r2SCAN predicts that a TcTh(010) slab (No. 63) has a workfunction of 3.09 eV.

r2SCAN gives ScTlSiS4 (No. 12) a compression modulus of 25 GPa.

HSE06 gives GdFeO3-type VYO3 a ΔH_f of -3.28 eV per atom.

HSE06+D3 gives Ca5Ga12O8H8S12Cl2 (No. 164) a net magnetization of 0.00 μ_B/atom.

r2SCANh predicts that ordered Hf11Ta0.5Nb0.5O12N8 (No. 6) has a ΔH_f of -2.90 eV per atom.

r2SCAN predicts that V_N^{×} in ThBe4N4 (No. 141) has a vacancy-induced change in total magnetic moment of 0.00 μB.

r2SCAN predicts that Ni2ScY2 (No. 148) has a compression modulus of 69 GPa.

r2SCAN predicts that the (111) surface of La2Ce2O7 (Fd-3m) (remark: may be polar) has a surface energy γ of 1.10 J/m^2.

r2SCAN gives Ru2DyGe2 (No. 139) a ΔH_f of -0.71 eV per atom.

optB86b-vdW predicts that CsAl2SbTe2 (P-4m2) has an atomic volume of 34.1 Å^3/atom.

r2SCAN+rVV10 predicts that a Bi4TiBa4(102) slab (No. 114) has a surface energy γ of 0.49 J/m^2.

r2SCAN gives Pb2Tl2Ag (No. 100) (NM calculation) a ΔH_f of 0.06 eV per atom.

PBEsol predicts that an Al6Be2Ru3Sc(10-11) slab (No. 191) has a surface energy γ of 2.05 J/m^2.

r2SCAN+rVV10 predicts that ordered PbZr0.5Ti0.5O4 (No. 13) has a computed band gap E_g of 2.28 eV.

r2SCAN predicts that the (11-20) surface of LaNiZn (P-62m) (no spin) has a surface energy γ of 1.09 J/m^2.

r2SCAN predicts that SrSi4O9 (P-6c2) has an atomic volume of 11.9 Å^3/atom.

r2SCAN gives Ti4Hg3SrO12 (No. 204) a modulus of rigidity of 89 GPa and an elastic modulus (E) of 233 GPa.

r2SCAN predicts that an OsNdGeSi2(103) slab (No. 107) has a surface energy γ of 1.52 J/m^2.

r2SCAN+rVV10 predicts that Cu2Te3 (No. 12) has a net magnetization of 0.00 μ_B/atom.

r2SCAN+rVV10 predicts that NiPt2Ag2 (R-3m) has an atomic volume of 15.0 Å^3/atom.

HSE06 predicts that CsSH (Pnna) has a computed band gap E_g of 4.58 eV.

r2SCAN gives an Al3CuLu2(01-15) slab (No. 166) a workfunction of 3.73 eV.

r2SCAN+rVV10 predicts that HgCdPd4Te12 (P-1) has an atomic volume of 25.9 Å^3/atom.

the study of a defect (r2SCAN, against HSE06's band edges) gives Cu_i in Al2Be2O5 (No. 20) a defect formation energy (DFE) with E_F at the center of the band gap, under defect-favoring growth conditions of 4.93 eV and a formation energy of interstitial Cu at mid-gap, referenced to elemental Cu of 4.93 eV.